Computed values

Task: estimate the r2SCAN+U result for 2H-BaNiO3 (P63/mmc).
Answer: bulk modulus B$_{0}$ 99 GPa

Task: estimate the r2SCAN+U result for rhombohedral BiCoO$_{3}$ (bismuth cobalt oxide) (R-3, No. 148).
Answer: net magnetic moment μ 0.00 Bohr magnetons per atom